DFT results

[r2SCAN+rVV10] Ti3Se2S4 (P3m1): lightness (L*) = 69, CIE 1976 a* coordinate = -1, b* (CIELAB color) = 18, chroma in the CIE L*a*b* colour space = 18
[r²SCAN] Zr2CoPTe (P63/mmc): lightness (L*) = 73, CIE 1976 a* coordinate = -1, b* (CIELAB color) = -5, chroma in the CIE L*a*b* colour space = 5
[r²SCAN] Hf6BP2 (P-62m): lightness (L*) = 80, CIE 1976 a* coordinate = 0.00, b* (CIELAB color) = 2, chroma in the CIE L*a*b* colour space = 2
[r²SCAN] LaPdGa3 (I-4m2): lightness (L*) = 77, CIE 1976 a* coordinate = 0.00, b* (CIELAB color) = -2, chroma in the CIE L*a*b* colour space = 2
[r²SCAN] La8Ag2In (C2/m): lightness (L*) = 85, CIE 1976 a* coordinate = -2, b* (CIELAB color) = 5, chroma in the CIE L*a*b* colour space = 5
[r²SCAN] Pd4Au2Bi3 (C2/m): lightness (L*) = 82, CIE 1976 a* coordinate = 1, b* (CIELAB color) = 3, chroma in the CIE L*a*b* colour space = 3
[r²SCAN] Pd5AgSb (P4/mmm): lightness (L*) = 80, CIE 1976 a* coordinate = 2, b* (CIELAB color) = 1, chroma in the CIE L*a*b* colour space = 2
[r²SCAN] BaCu3Ga2 (C2/m): lightness (L*) = 80, CIE 1976 a* coordinate = 1, b* (CIELAB color) = 6, chroma in the CIE L*a*b* colour space = 6
[r²SCAN] ZrGa2Al (I-4m2): lightness (L*) = 76, CIE 1976 a* coordinate = -2, b* (CIELAB color) = -6, chroma in the CIE L*a*b* colour space = 6
[r²SCAN] ErCu4Al8 (I4/mmm): lightness (L*) = 84, CIE 1976 a* coordinate = 0.00, b* (CIELAB color) = -1, chroma in the CIE L*a*b* colour space = 1
[r²SCAN] Sr2Ag4Ga3Ge (P-4m2): lightness (L*) = 87, CIE 1976 a* coordinate = 0.00, b* (CIELAB color) = 5, chroma in the CIE L*a*b* colour space = 5
[r²SCAN] La3Pd2Au9 (Immm): lightness (L*) = 75, CIE 1976 a* coordinate = 1, b* (CIELAB color) = 2, chroma in the CIE L*a*b* colour space = 2